- Mn monomer on Pd(111): GGA-PBEsol nearest-neighbour distance to Pd at the saddle point for the most facile hop 2.38 Å, height above the topmost atom of the clean surface at the saddle point of the lowest-barrier hop 1.82 Å, Bader charge at the transition state of the lowest-barrier hop 0.71 e, adatom local spin magnetic moment, magnitude, by Hirshfeld analysis at the saddle of the minimum-barrier hop 4.49 Bohr magnetons